Simulation summary

## β-Si3N4(0001) with 6.0 NH2 and 6.0 NH per nm², surface N atom (bonded to H and Si, and to Ru of the adsorbate; accepting an H bond from N; level with the adsorbate-free surface's top heavy atom) beside the adsorbed product of the step N-H* + Ru(EtCp)2 → N-Ru(EtCp)* + EtCpH, coverage 0.67 per nm²
r²SCAN+rVV10 results
remark: the product may have lower forms
d_N-H: 1.01 angstrom
d_N-Si: 1.70 angstrom
interatomic distance of the N-Ru bond (substrate to adsorbate): 1.94 angstrom
H···A hydrogen-bond length (accepted from N): 2.37 angstrom